Calculated properties

With r2SCAN+rVV10, we obtain for Ba3Se4I2 (C2/c) a formation energy of -1.80 eV per atom.
With r²SCAN, we obtain for CsCu4TeSe2 (P4/nmm, No. 129) a ρ_calc of 6.51 g/cm3, a cohesive energy (E_coh) of 3.36 eV per atom and an electronic density of states at the Fermi level N(E_F) of 0.506 per eV per atom.
With r²SCAN, we obtain for Hf2CN (P4/mmm, No. 123) a net spin moment of 0.00 μB/atom.
With r²SCAN, we obtain for BaMg2Si2 (I4/mmm, No. 139) a ρ_calc of 3.37 g/cm3, an energy relative to competing phases of -9 meV per atom, a cohesive energy (E_coh) of 3.36 eV per atom and an electronic density of states at the Fermi level N(E_F) of 0.15 per eV per atom.
Calculations on LuYCu4 (Imm2) with r²SCAN yield a V/N of 17.1 Å³ per atom.
Calculations on the (0001) surface of ZnGaTeI (P-3m1) with HSE06, with the vacuum from r2SCAN+rVV10 yield a HSE06-calculated ionization energy (IE) of 4.65 eV and an E_vac − E_C (HSE06) of 2.99 eV.
With r²SCAN, we obtain for marcasite-type nickel diarsenide a formation energy of -0.28 eV per atom.
Calculations on post-perovskite NaZnF3 (Cmcm) with r²SCAN yield a surface energy weighted by Wulff facet area fractions of 0.53 J m⁻², an equilibrium crystal shape (ECS) flatness of 1.02, an elongation of the Wulff shape of 1.16 and an E_form (5 nm NP) of -2.706 eV per atom.
With r²SCAN, we obtain for Ca2P2O7 (P21/c) an optical dielectric constant calculated with r2SCAN of 2.62.
With r2SCAN+rVV10, we obtain for EuPb2Bi2 (P-3m1, No. 164) (remark: the magnetic order is undecided) a net spin moment of 1.40 μB/atom.
Calculations on YAcS2 (R-3m, No. 166) with r²SCAN yield a specific surface energy of the easiest face in its most favourable termination of 0.65 J m⁻² and a work function ϕ of the energetically favoured termination of the easiest-to-form crystal face of 1.98 eV.
Calculations on BaY2BeO5 (I4/mcm, No. 140) with r²SCAN yield an incompressibility of 158 GPa.